Computed values

Bi2Se2Te, S substituting for Se (3-fold site) in a sheet, 7.14% S by DFT-r2SCAN (remark: doubtful) => ionisation energy 5.68 eV
Pb$_{2}$CdSnTe$_{4}$ (R3m) by DFT-PBEsol (remark: without LO-TO splitting) => ω$_{max}$(Γ) 129 cm⁻¹
(100) CaNi$_{2}$O$_{5}$ surface (Pmmn), 8.9 Å slab by DFT-PBEsol (remark: doubtful: the cells may be in different spin or electronic states, so their differences needn't come from the stated change) => γ$_{surf}$ 0.52 J/m²
Li$_{2}$IrSi$_{3}$ (P6$_{3}$/mmc), neutral Si-on-Li antisite defect (SiLi), 36-atom host supercell by DFT-r2SCAN => DOS near E$_{F}$ (about ±0.4 eV) 0.181 states/eV per atom
Sr$_{2}$AlPbBi$_{4}$ (Pmma) by DFT-r2SCAN => E$_{form}$ -0.40 eV per atom
TiIrCuAl (F-43m), (110) surface, 8.5 Å film by DFT-HSE06 => DOS near E$_{F}$ (about ±0.2 eV) 0.499 states/eV per atom
BaSrCa$_{2}$Sn$_{2}$ (Pmn2$_{1}$) by PET-MAD-S 1.6 (machine-learned potential) => VRH shear modulus G 17.96 GPa, VRH Young's modulus 45.01 GPa, ω$_{max}$(Γ) of the simulation cell 180.2 cm⁻¹, excess enthalpy over a mechanical mixture of Pnma BaCaSn and Pnma SrCaSn 3.776 meV per atom, Poisson's ratio (Voigt–Reuss–Hill average) 0.253, polycrystalline longitudinal sound velocity 3.636 km s⁻¹
thortveitite (Sc2Si2O7) (C2/m), Cu substituting for Si, 16.7% Cu by PBEsol+DMFT => largest local d moment surviving at long times in the paramagnet 0.499 μB, instantaneous d-shell moment (maximum over sites) 1.011 μB